α-tin [Fd-3m], phosphorus on a lattice site, 1 in 32
functional: r2SCAN
remark: doubtful
ΔE_sub: 0.6 eV

NbWS3Se [P3m1], tungsten-site antimony, 1 in 4
functional: SevenNet-l3i5 (machine-learned potential)
remark: doubtful: it includes the strain energy of another functional's geometry
ΔE_sub: 3.5 eV

calcium selenate [I4_1/a], oxygen-site fluorine, 1 in 16
functional: PBEsol
ΔE_sub: -0.6 eV

Al3P2As [P3m1], aluminum-site titanium (next to 4 P), 1 in 12
functional: PBEsol
ΔE_sub: 0.9 eV